| crystal | space group | case | method | remark | total magnetic moment per atom [μB per atom] | expt. |
|---|---|---|---|---|---|---|
| BaSrMnZn2As2O2 | I4mm | - | MS-PBEl | - | 0.54 | - |
| MnPt2Se6 | C2/m | spins ferromagnetic | rev-vdW-DF2 | - | 0.34 | - |
| Co$_3$Pt$_2$ | P$\bar{3}$m1 | (0001) plane strained biaxially by +0.75% | SOGGA11 | - | 1.10 | - |
| ZrCoNiCu | Pmmm | same cell size and shape as TiCoNiCu | LDA | - | 0.00 | - |
| VCo6Ge6 | P6/mmm | - | optB86b-vdW | - | 0.13 | - |
| MnCoCd$_2$ | P4/mmm | - | rVV10 | - | 1.23 | - |
| TiMn$_2$Te$_6$ | C2/m | [010], [001] shear strain component = +4.5% | HSE06 | - | 0.67 | - |
| Ru$_3$Si | Fm$\bar{3}$m | - | r²SCAN+SOC | - | 0.76 | - |
| Cs$_2$MoF$_5$ | P4/mmm | - | CAM-B3LYP | - | 0.00 | - |
| ferric antimonate (FeSbO$_4$) | I4$_1$md | (001) plane strained biaxially by +2.4% | AM05+U | - | 0.00 | - |
| ScTi$_2$Mn$_3$ | P4/mmm | - | MS-B86bl | doubtful | 0.57 | - |
| SnReSe$_4$ | C2/m | - | HSE06 | - | 0.46 | - |
| InMnI$_3$ | C2/m | - | r²SCAN+rVV10 | - | 1.00 | - |
| Sc$_3$CoPt$_2$ | P4/mmm | under an applied pressure of 4 GPa | r²SCAN-L | doubtful | 0.14 | - |
| Mn$_2$CoS$_2$O$_4$ | Cm | +1.6% [010] uniaxial strain | HISS | doubtful: the k-mesh, or the interpolation on it, may be too coarse | 0.70 | - |
| SnNi5 | P-62m | - | HLE17 | - | 0.07 | - |
| dicobalt boride (Co$_2$B) | I4/mcm | +1% [110] uniaxial strain | HSE12s | doubtful: it relaxed to a cell whose proportions differ from the given one's by over 8% | 1.36 | unstrained Co2B (I4/mcm): saturation moment per atom = 0.507 μB (printed per 3d atom) |
| MnNi$_4$Ge$_6$ | I$\bar{4}$2m | - | HSE06 | - | 0.42 | - |
| ZnMnSi | P4/nmm | - | rVV10 | not the ground state | 0.52 | - |
| orthorhombic In2AgCoNi2 | Amm2 | lattice parameters set to Ni2AuAgIn2 values | r2SCAN | - | 0.42 | - |
| ZrTi$_4$Co | P4/mmm | - | r²SCAN+rVV10 | - | 0.07 | - |
| Rb$_2$KCrI$_6$ | P$\bar{3}$m1 | - | r²SCAN0 | - | 0.30 | - |
| nickel cyanamide (NiCN$_2$) | P6$_3$/mmc | same cell size and shape as PbCN$_2$ | r2SCAN | - | 0.50 | - |
| Np$_2$Rh$_2$Sn | P4/mbm | - | PBEsol | - | 1.32 | - |
| MnGaSbS | R3m | - | WC | not the ground state | 1.24 | - |
| Fe3Pt2PdNi6 | Pmm2 | - | WC | - | 1.17 | - |
| LaCrS$_3$ | R$\bar{3}$ | - | LDA | - | 0.00 | - |
| NiAgIr6 | P4/mmm | on the lattice of PtAgIr6 | HSE06 | - | 0.68 | - |
| Co$_3$Ni$_4$ | I4/mmm | under an applied pressure of 2 GPa | r2SCAN | - | 1.17 | - |
| Co$_4$FePtNi$_{12}$ | P$\bar{1}$ | +2% [100] uniaxial strain | GAM | - | 1.04 | - |
| Ni$_3$Fe$_2$Co$_2$ | Imm2 | - | r2SCAN | - | 1.59 | - |
| Nb$_5$Mo$_4$Fe | P4/mmm | - | r2SCAN | - | 0.11 | - |